## hexagonal Bi2Ta3S6 [P6_3/mcm]
r2SCAN results
calculated E_gap: 0.0 eV

## BiBr2F [Immm]
G0W0@r²SCAN (with r²SCAN's spin-orbit coupling added) results
calculated minimum direct band gap (G0W0+SOC): 3.56 eV
calculated Eg,dir − Eg (G0W0+SOC): 0.09 eV

## Ho2SiI2 [R-3m]
HSE06 results
remark: 4f levels left out
calculated Eg (direct): 0.86 eV

## (11-1) monoclinic NiTeO4 surface [P2_1/c]
r²SCAN+U results
γ_surf: 1.1 J/m^2